DFT results

Compound, Symmetry, System, Functional, Remark, Electron effective mass [m_0]
CsKSBr3I3, R3m, -, DFT-LDA, doubtful, 0.21
GeCrTe3, R-3, "2D slab, 1-layer-thick film", r²SCAN, -, 0.53
Cd2Sn3O8, C2/m, -, GGA-PBE, -, 0.21
Ag6Al5InO12, P-31m, -, GGA-PBEsol, -, 0.46